Calculated properties

| Formula | Space group | measured | Functional | Remark | m_spin(Cr) [μB] |
|---|---|---|---|---|---|
| Cr2SiO4 | Fddd | - | revPBE+D3 | D3 may have made this false | 2.69 |
| MgCr2O4 | Fd-3m | ordered moment 2.63 μB (for Cr, 4.2 K) | HSEsol | - | 2.43 |